{"compound": "BaSi7P10", "space_group": "P1", "system": "Ge substituting for P (site 3 of 10), 1 in 20", "method": "DFT (LDA)", "remark": "doubtful: the moment doesn't fit the electron count, so bands are partly filled on this k-mesh", "net μ_spin per cell [μB]": 0.658, "maximum atom-resolved spin moment [μB]": 0.087}
{"compound": "stannite-type Cu2HgGeS4", "system": "vanadium-for-mercury substitution, substituted fraction x = 1/5", "method": "SOGGA", "net μ_spin per cell [μB]": 2.927, "maximum atom-resolved spin moment [μB]": 2.297}